We ran a mean-field microkinetic model on r2SCAN+rVV10//rev-vdW-DF2 (worse than guessing on published processes) on the thermal ALD process for WSi2 with WCl6 as the first precursor and Si3H8 as the second reactant on Si-terminated tetragonal WSi2(112) (doses: 10 Pa for 2 s then 100 Pa for 10 s, with 5 s purges) (remark: this model missed its lab check; some by-products' volatility is assumed; saturation is unsure, as dense layers rebuild the surface; no growth of WSi2, with solid WCl2 favoured; that may be false, as this functional puts deposition too far uphill; not yet steady) and found that its net number of Si atoms deposited per unit area per cycle at 100 °C is -0.12 atoms/nm² and its net number of W atoms deposited per unit area per cycle at 100 °C is 0.00 atoms/nm².

When thermally activated atomic layer deposition of TaSi2 on the Si termination of TaSi2(10-12) by alternating exposure to Ta[N(CH3)2]5 and then SiH3Cl (doses: 10 Pa for 2 s then 100 Pa for 10 s, with 5 s purges) is calculated with a mean-field microkinetic model on r2SCAN+rVV10//rev-vdW-DF2 (worse than guessing on published processes) (remark: this model missed its lab check; the model has no sink for the precursor's carbon, so any that stays limits growth; saturation is unsure, as dense layers rebuild the surface; no growth of TaSi2, with solid Si3N4 favoured; that may be false, as this functional puts deposition too far uphill), the net number of Si atoms deposited per unit area per cycle at 200 °C is 0.00 atoms/nm² and the net number of Ta atoms deposited per unit area per cycle at 200 °C is 0.00 atoms/nm².

We ran a mean-field microkinetic model on r2SCAN+rVV10//rev-vdW-DF2 (worse than guessing on published processes) on thermal ALD of TiSi2 on Si-terminated C54 TiSi2(111) using TiCl4 followed by SiH3CH3 (doses: 10 Pa for 2 s then 100 Pa for 10 s, with 5 s purges) (remark: this model missed its lab check; saturation is unsure, as dense layers rebuild the surface; no growth of TiSi2, with solid SiC favoured; that may be false, as this functional puts deposition too far uphill; not yet steady) and found that its net number of Si atoms deposited per unit area per cycle at 200 °C is 0.00 atoms/nm² and its net number of Ti atoms deposited per unit area per cycle at 200 °C is 0.00 atoms/nm².